| Formula | Symmetry | System | Method | Remark | Result |
|---|---|---|---|---|---|
| β-divanadium nitride | - | single sulfur impurity atom | r2SCAN | it replaces N; with a chemical potential of -3.22 eV for the replaced atom | solution enthalpy referenced to the pure solute element -0.01 eV |
| orthorhombic Y₅Pd₂In₄ | Pbam | single aluminum impurity atom | r2SCAN | it replaces In; with a chemical potential of -1.03 eV for the replaced atom | solution enthalpy referenced to the pure solute element -0.62 eV |
| alpha′-FeCo | - | single platinum impurity atom | r2SCAN | it replaces Co; with a chemical potential of -0.33 eV for the replaced atom | solution enthalpy referenced to the pure solute element -0.09 eV |
| TiTaC2 | P4/mmm | dilute O solute on C's site | r2SCAN | with a chemical potential of -0.82 eV for the replaced atom | solution enthalpy referenced to the pure solute element -4.34 eV |
| bismuth-II | - | single lanthanum impurity atom | r²SCAN+rVV10 | it replaces Bi | solution enthalpy referenced to the pure solute element -1.77 eV; solute-induced volume change 7.7 Å³ per solute atom |
| hexagonal Ni₂HfSb | P6₃/mmc | single aluminum impurity atom | r2SCAN | it replaces Sb; with a chemical potential of -0.44 eV for the replaced atom | solution enthalpy referenced to the pure solute element -1.02 eV |
| orthorhombic Hf₅C₄N | Immm | single aluminum impurity atom | r2SCAN | it replaces Hf; with a chemical potential of -2.23 eV for the replaced atom | solution enthalpy referenced to the pure solute element 0.97 eV |
| tetragonal SrNi₄Sn₂ | I4/mcm | single magnesium impurity atom | r2SCAN | it replaces Sr; with a chemical potential of -1.05 eV for the replaced atom | solution enthalpy referenced to the pure solute element 0.01 eV |
| hexagonal TaRu₇ | P6̄m2 | single magnesium impurity atom | r2SCAN | it replaces Ru; with a chemical potential of 0.0 eV for the replaced atom | solution enthalpy referenced to the pure solute element 0.60 eV |
| C54 titanium disilicide | - | single tungsten impurity atom | r2SCAN | it replaces Ti; with a chemical potential of -1.59 eV for the replaced atom | solution enthalpy referenced to the pure solute element -1.04 eV |
| Ni3N | P6322 | dilute Al solute | r2SCAN | it replaces Ni; with a chemical potential of 0.0 eV for the replaced atom | solution enthalpy referenced to the pure solute element -0.88 eV |
| Sb4Te3 | R-3m | dilute Cu solute | r²SCAN+rVV10 | it replaces Sb; with a chemical potential of 0.0 eV for the replaced atom | solution enthalpy referenced to the pure solute element 0.14 eV |
| cubic Pd₁₆S₇ | I4̄3m | single copper impurity atom | r2SCAN | it replaces Pd; with a chemical potential of -0.08 eV for the replaced atom | solution enthalpy referenced to the pure solute element -0.11 eV |
| rhodium (Rh) | - | single sulfur impurity atom | r2SCAN | it replaces Rh | solution enthalpy referenced to the pure solute element 1.15 eV; solution enthalpy at the solid solubility limit 2.33 eV; solute-induced volume change 0.1 Å³ per solute atom; strongest solute–vacancy binding energy among neighboring sites 0.85 eV |
| delta-tungsten mononitride | P6̄m2 | single nickel impurity atom | r2SCAN | it replaces W; with a chemical potential of 0.0 eV for the replaced atom | solution enthalpy referenced to the pure solute element -1.15 eV |
| tetragonal CaCo₂Ge₂ | I4/mmm | single nickel impurity atom | r2SCAN | it replaces Co; with a chemical potential of -0.16 eV for the replaced atom | solution enthalpy referenced to the pure solute element -0.49 eV |
| hexagonal Zr₆RhTe₂ | P6̄2m | single copper impurity atom | r2SCAN | it replaces Rh; with a chemical potential of -2.0 eV for the replaced atom | solution enthalpy referenced to the pure solute element -0.69 eV |
| hexagonal V₁₂Al₃C₈ | P6₃/mcm | dilute oxygen dopant on a carbon site | r2SCAN | with a chemical potential of -1.24 eV for the replaced atom | solution enthalpy referenced to the pure solute element -3.54 eV |
| θ-copper dialuminide | I4/mcm | single manganese impurity atom | r2SCAN | it replaces Cu; with a chemical potential of -0.48 eV for the replaced atom | solution enthalpy referenced to the pure solute element -0.07 eV |
| hexagonal zirconium monophosphide | - | single arsenic impurity atom | r2SCAN | it replaces P; with a chemical potential of -2.41 eV for the replaced atom | solution enthalpy referenced to the pure solute element -2.14 eV |
| orthorhombic CaAuIn₂ | Cmcm | single manganese impurity atom | r2SCAN | it replaces In; with a chemical potential of -0.26 eV for the replaced atom | solution enthalpy referenced to the pure solute element 0.36 eV |
| orthorhombic LaAsS | Pnma | single chromium impurity atom | r2SCAN | it replaces As; with a chemical potential of -0.42 eV for the replaced atom | solution enthalpy referenced to the pure solute element 1.26 eV |
| hexagonal Hf₅Al₃N | P6₃/mcm | single silicon impurity atom | r2SCAN | it replaces Al; with a chemical potential of -0.67 eV for the replaced atom | solution enthalpy referenced to the pure solute element -1.72 eV |
| bismuth iridate pyrochlore | - | single hafnium impurity atom | r2SCAN | it replaces Ir; with a chemical potential of -0.69 eV for the replaced atom | solution enthalpy referenced to the pure solute element -8.30 eV |